GaTiCu₂ in Fm3̄m, cubic by PBEsol, quasi-harmonic to first order → orientationally averaged linear TEC α at T = 300 K (GGA-PBEsol) 13.3 10⁻⁶/K, mean linear CTE (300–1000 K, PBEsol) 13.9 10⁻⁶/K, thermodynamic Gruneisen parameter γ_th from PBEsol at T = 300 K 1.97